compound	space group	system	method	remark	result
a-In2O3	-	O atom (bonded to 4 In; 3.55 Å from the defect) at an O vacancy holding two H (charge +2; as one H on metal and a hydroxyl; the missing O was bonded to 4 In; nearest metals In at 2.0 Å, In at 2.3 Å, In at 2.4 Å, In at 2.9 Å and In at 4.0 Å)	LAK on r2SCAN geometries	such values missed their lab check; a learned potential made the glass	electric quadrupole coupling constant C_Q of the O-17 nucleus -2.45 MHz
α-cristobalite SiO2(101) with 4.9 Cl per nm²	-	etch step (*O)3SiCl + HF(g) + NH3(g) → (*O)2SiClF + *OH + NH3(g) (HF breaking the Si-O back bond, with NH3 as the proton's relay), 1.63 nm² cell	r2SCAN+rVV10	not checked against measurements	pre-reaction coadsorption energy of the two molecules (negative values indicate binding) -1.06 eV; ΔE (separated reactants → separated products) 0.09 eV; ΔEr for the most favorable site identified (isolated reactants → isolated products) -0.39 eV; final-state energy relative to the separated reactants (products still adsorbed) -0.60 eV
germanium	#227	substitutional Te on the Ge site at the 30° Shockley partial dislocation, Burgers vector 1/6⟨112⟩, line along ⟨110⟩, glide plane (111), core structure: glide set, with its core atoms paired along the line, one defect per 16.1 Å of line	r²SCAN	this method missed its lab check in Si	dislocation binding energy for a Fermi level 0.09 eV above the valence band maximum, positive if attractive 0.57 eV; dislocation binding energy for a Fermi level 0.23 eV above the valence band maximum, positive if attractive 0.85 eV
Ru-Ti compound RuTi	#221	Be in solid solution, element-rich limits at μi = μi(pure element) or where a vacancy formation energy reaches zero, other compounds neglected	optB86b-vdW on r2SCAN geometries	the same calculation in r2SCAN missed its lab check; may not be converged with the cell's size; this route is in doubt	equilibrium activation energy Q for diffusion via Ti vacancies in the Ru-rich limit, measured from its lowest-energy site 4.97 eV; equilibrium activation energy Q for diffusion via Ti vacancies in the Ti-rich limit, measured from its lowest-energy site 7.39 eV
gas-phase ligand-exchange reaction RuOF4 + TiCl4 → RuOClF3 + TiCl3F	-	-	ωB97X-D3(BJ)	-	r(Ru–Cl) for the bond formed in the first product 2.20 Å; Mayer bond order (MBO) of the newly formed Ru–Cl bond in the first product 1.06; Hirshfeld charge q(Ru) in the first product 0.91 e; r(Ti–F) for the bond formed in the second product 1.73 Å; MBO of the newly formed Ti–F bond in product 2 1.03; q(Ti) (Hirshfeld, second product) 0.52 e
Al4Sb3As	#215	Ni substituting for Al, chemically ordered alloy	HSE06	spin-orbit coupling matters here, and is left out; less sure for a partly filled d or f shell; a charge may not be stable; this method missed its lab check	(−/2−) thermodynamic transition level above the valence band edge 1.33 eV; (−/2−) thermodynamic transition level below the conduction band edge 0.09 eV
4H-SiC	P63mc	F on C's site next to Mg on Si's site, 4H polytype, charge -1, Cs symmetry, atom: the defect's F, with 1 Si and 1 Mg as neighbours	r²SCAN	-	ωE (stiffest axis, all other atoms clamped) 658 cm-1; Einstein-oscillator wavenumber ν̃_E for one atom vibrating along its second-stiffest axis in an otherwise rigid lattice 298 cm-1; lowest vibrational wavenumber from the single-atom partial Hessian (all other atoms frozen) 226 cm-1
h-BN-like GaN with 16.7% Sb substitution on the cation sublattice, layers constrained to be planar	-	unstressed, disorder represented by a single Ga40Sb8N48 quasirandom cell	r2SCAN+rVV10	-	effective coordination number of Ga 3.4; d_mean(Ga), bond length 1.923 Å; effective coordination number of Sb 3.3; d_mean(Sb), bond length 2.088 Å; effective coordination number of N 3.3; d_mean(N), bond length 1.940 Å
reaction Al(CH3)3* → Al(CH3)2* + CH3* on Al-terminated θ-CuAl2(001) precovered with 1.1 iPr-amd per nm²	-	1.83 nm² cell, iPr-amd: N,N'-diisopropylacetamidinate	r2SCAN+rVV10//rev-vdW-DF2	this method puts whole depositions too far uphill	reaction energy at infinite separation of the adsorbed species 0.00 eV
antipolar orthorhombic (Pbca) HfO2 with Ca on 6.25% of the cation sites and W on 6.25% of the cation sites	-	stress-free, one quasi-random Hf28Ca2W2O64 cell	r2SCAN+rVV10	-	effective coordination number of O 3.3; d_mean(O), bond length 2.118 Å
rutile (titanium(IV) oxide)	-	Pd substituting for Ti, charge -1, spin 1/2, about D2h symmetry, nucleus: O with 2 Ti at 1.86 to 1.87 Å and 1 Pd at 2.11 Å, 2.11 Å from the atom with the most spin, mean of 2 alike	HSE06	-	local p-channel spin population (PAW-sphere projection) 0.052 electrons
wurtzite-type Al0.67Sc0.33N(0001) capacitor with Ti-terminated TiN(111) electrodes at zero bias	-	8 cation planes thick, ordered alloy with zigzag chains of the rarer cation, rock-salt TiN strained to fit the film, single domain, with Y in place of all the outermost cations at its top interface, at the bottom electrode	r2SCAN+rVV10	this method missed its lab check; the electrode is strained by up to 5.6%; an interface reacted; carriers spilled into the film in r2SCAN+rVV10, so barriers and fields reflect a pinned band edge, not the interface; includes any change in the interface's bonding	change in the interfacial barrier EC − EF on ferroelectric switching (P away from minus toward the electrode) -1.15 eV; effective screening length of the electrodes -0.043 Å
amorphous Ga-Zn oxide (Ga:Zn = 1:5)	-	Zn atom (bonded to 4 O; 2.48 Å from the defect) at interstitial H (charge +1; as a hydroxyl; nearest metals Zn at 2.4 Å, Zn at 2.4 Å, Zn at 2.5 Å, Zn at 2.5 Å and Zn at 2.7 Å)	r²SCAN	not checked against measurements; a learned potential made the glass; without the cell's charged background, about 0.2 eV higher per unit of positive charge; with the core hole its sign may differ	initial-state Zn 1s core-level shift (CLS) from the mean Zn binding energy in the defect-free film 0.15 eV; initial-state zinc 1s core-electron binding energy minus that of the same atom without the defect 0.23 eV
O-vacancy defect near the interface between Si4O5N2 and Si(001)	-	1.3 Å into the Si from interface 2, total charge +1, reaction: Si-H-Si → Si-Si + H on a nearby anion	HSE06	one path at one site in one model; not checked against measurements	forward activation energy 1.39 eV
the gas-phase dissociative ionization e⁻ + Mo(EtCp)H2 → Mo(EtCp)H + H⁺ + 2 e⁻	-	-	CCSD(T)//ωB97X-D3(BJ)	not checked against measurements; a ground state's spin is unsure	Eth (thermochemical, 0 K) 16.36 eV
initially bare Si0.5Ge0.5(100), with buckled dimers (p(2×2)), after adsorbing 9.8 H per nm²	-	removal of one surface atom as GeH2(g), 1.23 nm² cell	rev-vdW-DF2//r2SCAN+rVV10	not checked against measurements; a rebuilt layer, which a real surface needn't reach; an upper bound; one random arrangement of the alloy	minimum removal energy over the sites sampled, any ligands coming from the surface 3.35 eV